As2Ge2HfZr [P4mm], neutral Hf-on-Zr antisite defect (HfZr), 24 atoms per supercell, pure elements as reference | DFT-HSE06 (remark: doubtful: it includes the strain energy of another functional's geometry) | defect formation enthalpy ΔHf 0.3 eV